DFT results

According to HSE06 ΔSCF on r²SCAN geometries, an O atom (of a hydroxyl; neighbours In at 2.10 Å (which has 5 O), Ga at 2.22 Å (5 O), In at 2.28 Å (7 O); H at 1.011 Å; 1.01 Å from the defect) at interstitial H (charge -1; as a hydroxyl; nearest metals In at 2.4 Å, Zn at 2.5 Å, Ga at 2.6 Å, Zn at 2.9 Å and In at 3.0 Å) in InGaZnO4 in the amorphous phase (remark: a learned potential made the glass; the structure isn't a minimum in HSE06; it may ionize in a larger cell; metals trap two of the electrons, and in HSE06 such forms are almost never as stable as charge +1; without the cell's charged background, about 0.2 eV higher per unit of positive charge) has an O 1s binding energy relative to the average for oxygen in the defect-free film of 0.49 eV. At the r²SCAN+rVV10//rev-vdW-DF2 level, HN(CH3)2 adsorbed on Hf/N-terminated HfN(100) (remark: the same calculation in rev-vdW-DF2 missed its lab check on binding energies; the program warned about an electronic state) shows a harmonic free energy of adsorption at 10 Pa and 200 °C of -0.08 eV, a harmonic free energy of adsorption at 10 Pa and 300 °C of 0.17 eV and a harmonic free energy of adsorption at 10 Pa and 400 °C of 0.42 eV.